Simulation summary

According to r2SCAN, InGa<sub>7</sub>P<sub>8</sub> (space group R3m) has a computed maximum bandgap in the neighbourhood of the Fermi energy of 1.538 eV and a computed gap between the highest occupied and lowest unoccupied levels of 1.538 eV.
According to evGW0@r²SCAN, a neutral O vacancy (site 4 of 4) in monazite-type LaAsO4 (space group P21/c) (24-atom cell) (remark: doubtful: a single step from semilocal orbitals may not be sound here) has a computed maximum bandgap in the neighbourhood of the Fermi energy of 7.542 eV and a computed gap between the highest occupied and lowest unoccupied levels of 7.542 eV.
At the DD-RSH-CAM level, HHgOF (space group P2<sub>1</sub>2<sub>1</sub>2<sub>1</sub>) shows a computed maximum bandgap in the neighbourhood of the Fermi energy of 4.506 eV and a computed gap between the highest occupied and lowest unoccupied levels of 4.506 eV.
According to HSE06, Bi substituting for Sn in Cu2CdSnS2Se2 (space group Fmm2) (1 in 4) (remark: doubtful: a hybrid seldom loses a moment, so this one has probably kept a false state from its start) has a computed maximum bandgap in the neighbourhood of the Fermi energy of 0.653 eV, a computed gap between the highest occupied and lowest unoccupied levels of 0.000 eV, a net μ<sub>spin</sub> per cell of 0.000 μB and a maximum local spin moment of 0.000 μB.
At the DD-r²SCANH level, Si on the Ge site in K<sub>2</sub>MgGeS<sub>4</sub> (space group C2) (on 1 of 4 sublattice sites) shows a computed maximum bandgap in the neighbourhood of the Fermi energy of 5.183 eV and a computed gap between the highest occupied and lowest unoccupied levels of 5.183 eV.
According to HSE06, N substituting for O (site 4 of 6) in Al4GeSiO10 (space group Amm2) (1 in 30) has a computed maximum bandgap in the neighbourhood of the Fermi energy of 3.324 eV, a computed gap between the highest occupied and lowest unoccupied levels of 3.324 eV, a net μ<sub>spin</sub> per cell of 1 μB and a maximum local spin moment of 0.642 μB.
According to r²SCAN+D3(BJ), a neutral O monovacancy (next to 2 Ti and 1 V) in TiVO<sub>4</sub> (space group Pmc2<sub>1</sub>) (simulation box of 24 atoms) has a computed maximum bandgap in the neighbourhood of the Fermi energy of 1.730 eV and a computed gap between the highest occupied and lowest unoccupied levels of 0.018 eV.
At the HSE06 level, neutral He at an interstitial site in La<sub>3</sub>MnGaSe<sub>7</sub> (space group P6<sub>3</sub>) (simulation box of 24 atoms) (remark: not the ground state) shows a computed maximum bandgap in the neighbourhood of the Fermi energy of 2.318 eV, a computed gap between the highest occupied and lowest unoccupied levels of 2.318 eV, a net μ<sub>spin</sub> per cell of 10 μB and a maximum local spin moment of 4.521 μB.
According to HSE06, Rb<sub>2</sub>AgTaS<sub>4</sub> (space group P-1) has a computed maximum bandgap in the neighbourhood of the Fermi energy of 3.529 eV and a computed gap between the highest occupied and lowest unoccupied levels of 3.529 eV.
According to PBEsol, a neutral P-on-Ga antisite in Ga<sub>3</sub>Al<sub>4</sub>P<sub>7</sub> (space group R3) (simulation box of 28 atoms) has a computed maximum bandgap in the neighbourhood of the Fermi energy of 1.036 eV and a computed gap between the highest occupied and lowest unoccupied levels of 0.108 eV.
According to vdW-DF-cx, CdHg<sub>2</sub>SeTe<sub>2</sub> (space group C2) has a computed maximum bandgap in the neighbourhood of the Fermi energy of 1.076 eV and a computed gap between the highest occupied and lowest unoccupied levels of 1.076 eV.
At the SCAN+rVV10 level, AgBiSnS4 (space group Imma) shows a computed maximum bandgap in the neighbourhood of the Fermi energy of 0.377 eV and a computed gap between the highest occupied and lowest unoccupied levels of 0.377 eV.